According to hybrid DFT (HSE06), Y$_2$Pt$_3$Si (R-3m, #166) has a calculated bandgap energy of 0.0 eV.
According to ωB97X, SrZrN$_2$ (P4/nmm, #129) has a calculated bandgap energy of 7.0 eV.
At the r2SCAN+D4 level, RbClF2 (R-3m) shows a calculated bandgap energy of 3.9 eV.
At the r2SCAN+SOC level, ordered Mo$_{0.375}$W$_{0.625}$ (I-4m2, #119) shows a calculated bandgap energy of 0.0 eV.
According to RS-DDH, GeAlGaO$_4$ (Cc, #9) has a calculated bandgap energy of 6.2 eV.
At the SCAN0 level, Hg$_3$Zn$_5$S$_5$Se$_3$ (P3m1, #156) (under biaxial strain of -1.2% in the (0001) plane) shows a calculated bandgap energy of 1.4 eV.
At the r2SCAN+D3(BJ)-ATM level, CaAg$_4$P$_2$ (Cmmm, #65) (under biaxial strain of -1.6% in the (001) plane) shows a calculated bandgap energy of 0.0 eV.
At the HSE12s level, NiMgGa (Amm2) shows a calculated bandgap energy of 0.0 eV.
At the DFT (r2SCAN) level, Pb$_3$SnS$_3$Se (R3m, #160) (remark: doubtful: the cell may not be fully relaxed) shows a calculated bandgap energy of 0.4 eV.
According to mBJ, Zn$_2$Sn$_2$As$_3$Sb (C2, #5) (under biaxial strain of -2.4% in the (001) plane, other dimensions fixed) has a calculated bandgap energy of 0.6 eV.
According to HISS, NaLi$_3$Be$_2$Te$_2$S$_2$ (Cm, #8) has a calculated bandgap energy of 3.8 eV.
At the HSE12 level, Ti$_3$ZnAl$_2$ (P4/mmm, #123) shows a calculated bandgap energy of 0.0 eV.